{"compound": "Ca3SbN", "space_group": "Pm-3m", "method": "r2SCAN meta-GGA", "mean mass of the heavier carrier [mₑ]": 0.32}
{"compound": "monoclinic indium selenide (In2Se3)", "space_group": "No. 9", "method": "r²SCAN+rVV10", "mean mass of the heavier carrier [mₑ]": 0.72}
{"compound": "tetragonal barium gold oxide (Ba5Au2O8)", "space_group": "No. 139", "method": "r2SCAN meta-GGA", "mean mass of the heavier carrier [mₑ]": 2.06}
{"compound": "triclinic NbSe2S2", "space_group": "No. 2", "method": "r²SCAN+rVV10", "mean mass of the heavier carrier [mₑ]": 1.04}
{"compound": "orthorhombic cesium oxide (Cs2O2)", "space_group": "No. 71", "method": "r²SCAN+rVV10", "mean mass of the heavier carrier [mₑ]": 1.71, "ratio of the heavier carrier's mean mass to the lighter one's": 2.86}
{"compound": "tetragonal LiCa4Sb2N", "space_group": "No. 119", "method": "r2SCAN meta-GGA", "mean mass of the heavier carrier [mₑ]": 0.40}
{"compound": "tetragonal thallium mercury tin sulfide (Tl2HgSnS4)", "space_group": "No. 121", "method": "r2SCAN meta-GGA", "mean mass of the heavier carrier [mₑ]": 0.74}
{"compound": "Sr3In2P4", "space_group": "Pnnm", "method": "r²SCAN+rVV10", "mean mass of the heavier carrier [mₑ]": 0.48}